Calculations on the CH2NCH2 adsorbate on the N/Ti-terminated TiN(100) facet with rev-vdW-DF2 yield a shortest bond from adsorbate C to surface Ti of 2.33 Å, a shortest bond from adsorbate N to surface Ti of 2.29 Å, a longest C-H bond length within the adsorbate of 1.10 Å and a longest C-N bond length within the adsorbate of 1.42 Å.